First-principles data

Within DFT-r2SCAN, SnSi3 (Pmn2_1, no. 31) (cell parameters taken from GeSi3) (remark: doubtful: the gap is so narrow that the bands may be crossed or inverted) is found to have a calculated min. direct gap of 0.138 eV. Experimentally, unstrained ZnSe (wurtzite, P63mc) has a band gap of 2.83 eV (300 K, direct). Within rMS-RPBEl, wurtzite ZnSe (P63mc) (+1% uniaxial strain along [11-20], other dimensions held) is found to have a calculated min. direct gap of 1.539 eV. RbBrF2 (R-3m) (-2.25% biaxial strain in the (0001) plane, other dimensions held) was studied in DFT-HSE06, where its calculated min. direct gap equals 4.664 eV, its strain energy equals 2.780 meV/atom and its average in-plane normal stress (+ tensile, − compressive) equals -0.756 GPa. Y3NO3 (R-3m) was studied in DFT-HSE06, where its calculated min. direct gap equals 3.346 eV.